DFT results

zinc-blende BP (F-43m), Cd on B's site
functional: HSE
distance from the Cd atom to its nearest neighbour, P (charge +1): 2.26 Å
displacement of the Cd atom from the lattice site (charge +1): 0.09 Å
distance from the Cd atom to its nearest neighbour, P (charge -1): 2.26 Å
displacement of the Cd atom from the lattice site (charge -1): 0.06 Å

amorphous InGaZnO4, In atom (neighbours O at 2.09, 2.12, 2.13 and 2.24 Å; H at 2.12 Å; nearest metal Ga at 3.27 Å; 2.12 Å from the defect) at an O vacancy holding one H (charge 0; as H on metal; the missing O was bonded to 3 In and 1 Zn; nearest metals Zn at 1.8 Å, In at 1.9 Å, In at 2.3 Å, In at 2.3 Å and Ga at 3.5 Å)
functional: r²SCAN
remark: not checked against measurements; a learned potential made the glass; it may ionize in a larger cell; this method's Ga and In couplings were 30 to 70% too small in two measured radicals; the isotropic part lacks core polarization; this form is never the stable one in HSE06
isotropic ¹¹⁵In hyperfine coupling: 330 MHz
principal ¹¹⁵In hyperfine value (smallest in size): 312 MHz
principal ¹¹⁵In hyperfine value (middle in size): 313 MHz
principal ¹¹⁵In hyperfine value (largest in size): 364 MHz